formula  space group  functional  E<sub>form</sub> [eV per atom]  expt.
SnP<sub>2</sub>O<sub>6</sub> (tin(II) metaphosphate)  #5  PBE  -1.9  -
Zr<sub>5</sub>Pt<sub>3</sub>Be  #193  r²SCAN  -0.8  -
LiAlVF<sub>6</sub>  #163  r2SCAN+U  -3.5  -
MgCAs<sub>2</sub>  #122  HSE06  0.3  -
ZrI<sub>2</sub>Br  #12  r²SCAN  -1.2  -
O<sub>4</sub>N<sub>3</sub>H<sub>9</sub>S<sub>2</sub>  #1  r²SCAN  -0.6  -
CuSO<sub>4</sub> (copper(II) sulfate)  #62  r²SCAN  -1.2  formation enthalpy -184.36 kcal/mol, or -1.3324 eV/atom (chalcocyanite)
Ca<sub>2</sub>FeZrO<sub>6</sub>  #14  r2SCAN+U  -2.9  -